AuCu4Sn (F-43m, No. 216) by r²SCAN => bulk modulus 132 GPa
CaInOSr2 (P4/mmm, No. 123) by MACE-MPA-0 (machine-learned potential) => bulk modulus 42 GPa
HgMg3S2SeTe (Cm, No. 8) by MACE-MPA-0 (machine-learned potential) => bulk modulus 43 GPa
Cd3HgSe6Zn2 (Cm, No. 8) by PET-OMat-S (machine-learned potential) => bulk modulus 46 GPa
CuLa2NZn (P4/mmm, No. 123) by GGA-PBEsol => bulk modulus 88 GPa
Al3CoRe2 (P4/mmm, No. 123) by GGA-PBEsol => bulk modulus 219 GPa
InPtZn (F-43m, No. 216) by GGA-PBEsol => bulk modulus 114 GPa
CuF6MgNa (P312, No. 149) by GGA-PBEsol => bulk modulus 42 GPa
NiSbTa (P63/mmc, No. 194) by PET-OMat-S (machine-learned potential) => bulk modulus 159 GPa
C2CuNa (P4/mmm, No. 123) by rev-vdW-DF2 => bulk modulus 45 GPa
NPSe (P32, No. 145) by GGA-PBEsol => bulk modulus 45 GPa
BeMgSe2 (P-4m2) by DFT-LDA => bulk modulus 65 GPa
Cd2Hg2SSe2Te (Amm2, No. 38) by GGA-PBEsol => bulk modulus 50 GPa
B1 AsSc by GGA-PBEsol => bulk modulus 92 GPa
RhCu (Pm-3m) by HSE12 => bulk modulus 195 GPa
IrPSe (P213, No. 198) by HSEsol+SOC => bulk modulus 208 GPa